First-principles data

At the TASK level, an O vacancy with added NH near the interface of amorphous Al2O3 on amorphous InGa3Zn2O8 (0.7 Å into the amorphous Al2O3 from interface 1) (remark: one site in one model; one charge is only metastable; the glass itself may hold the carrier; includes a wider rearrangement of the stack; the same calculation in HSE06 missed its lab check) shows an E_t − E_v (+1/0), a-InGa3Zn2O8 of -0.50 eV. At the DFT (r2SCAN) level, V_O + N near the interface of a-HfO2 on a-InGa3Zn2O8 (0.2 Å from interface 1 on the amorphous HfO2 side) (remark: one site in one model; the glass itself may hold the carrier; the passivant doesn't stay bonded at the defect; includes a wider rearrangement of the stack; the same calculation in HSE06 missed its lab check) shows an E_t − E_v (+4/+3), a-InGa3Zn2O8 of 1.08 eV.